Computed values

With HSE06, we obtain for Cl₆Cr₂Tl [P2₁/m] a max abs(m) in Cr atomic spheres of 3.15 μB.

Calculations on F₆InMoTl₂ [Pmmn] with HSE06 yield a max abs(m) in Mo atomic spheres of 1.71 μB.

Calculations on CuO₆Se₂Sr [C2/c] with HSE06 yield a max abs(m) in Cu atomic spheres of 0.73 μB.

Calculations on Ag4CoF7 [P-1] with HSE06 yield a max abs(m) in Co atomic spheres of 3.16 μB and a max abs(m) in F atomic spheres of 0.14 μB.

Calculations on AuBr₆CuRb [P1] with HSE06 yield a max abs(m) in Cu atomic spheres of 0.55 μB.

With HSE06, we obtain for Cl₄MnNa₂ [Cmmm] a max abs(m) in Mn atomic spheres of 4.51 μB.

With HSE06, we obtain for AgHf₂O₈Te [Cmmm] a max abs(m) in Ag atomic spheres of 0.54 μB and a max abs(m) in O atomic spheres of 0.10 μB.

With HSE06, we obtain for AlFeO₆Y₂ [P2₁/c] a max abs(m) in Fe atomic spheres of 4.03 μB and a max abs(m) in O atomic spheres of 0.11 μB.

With HSE06, we obtain for Cl₆CoCuRb₂ [C2/m] a max abs(m) in Co atomic spheres of 2.62 μB and a max abs(m) in Cu atomic spheres of 0.61 μB.

Calculations on Ag5PtCl12 [P-1] with HSE06 yield a max abs(m) in Ag atomic spheres of 0.40 μB and a max abs(m) in Cl atomic spheres of 0.25 μB.

Calculations on AuF₆Ir [P1̄] with HSE06 yield a max abs(m) in Au atomic spheres of 0.59 μB, a max abs(m) in Ir atomic spheres of 0.56 μB and a max abs(m) in F atomic spheres of 0.11 μB.

Calculations on Br₆Ca₂Mn [C2/m] with HSE06 yield a max abs(m) in Mn atomic spheres of 4.58 μB.

Calculations on AuBa₄I₂Sb [P2/m] with HSE06 yield a max abs(m) in Au atomic spheres of 0.15 μB and a max abs(m) in Ba atomic spheres of 0.12 μB.

With HSE06, we obtain for Co₃FeKO₁₂P₃ [Pnnm] a max abs(m) in Fe atomic spheres of 3.44 μB and a max abs(m) in Co atomic spheres of 2.63 μB.

With HSE06, we obtain for Rb2Mg3HgF12 [R-3m] a max abs(m) in Hg atomic spheres of 0.58 μB and a max abs(m) in F atomic spheres of 0.23 μB.

With HSE06, we obtain for Ba₄Co₆F₁₉ [C2] a max abs(m) in Co atomic spheres of 2.64 μB.